First-principles data

* ordered CdS₀.₅Se₀.₅ (100) [Pmmn, No. 59], 3.9 Å thick film: LDA (remark: doubtful: it includes the strain energy of another functional's geometry) surface energy 0.64 J/m2
* fcc iridium (311), 3.5 Å thick film: PBEsol surface energy 3.25 J/m2
* AgZnGaTe₃ (010) [Cm, No. 8], 6.5 Å thick film: AM05 (remark: doubtful: it includes the strain energy of another functional's geometry) surface energy 0.29 J/m2
* ScZr₂Ni₂ (100) [P4/mbm, No. 127], 3.6 Å thick film: HSE06 (remark: doubtful: it includes the strain energy of another functional's geometry) surface energy 1.85 J/m2
* Nb₄Mo₃Cr (110) [P4/mmm, No. 123], 11.2 Å thick film: MACE-MPA-0 (machine-learned potential) surface energy 2.44 J/m2
* TeSe (010) [P2₁2₁2₁, No. 19], 16.4 Å thick film: r2SCAN (remark: doubtful: it includes the strain energy of another functional's geometry) surface energy 0.11 J/m2
* WMo2Co2 [I4mm], (110) surface, 10.9 Å film: r2SCAN+rVV10 (remark: doubtful: it includes the strain energy of another functional's geometry) surface energy 3.23 J/m2
* Al2Ge2O7 [C2/c], (001) surface, 4.6 Å film: MACE-MPA-0 (machine-learned potential) surface energy 1.33 J/m2